First-principles data

## tetragonal Tl4In4ICl3Br4 [I4mm, No. 107]
MACE-MPA-0 (machine-learned potential) results
remark: doubtful: the cell and its end members may not have kept one structure
energy of mixing ΔE_mix (reference states: TlInClBr and TlInIBr, both in space group P4mm): 7.728 meV/atom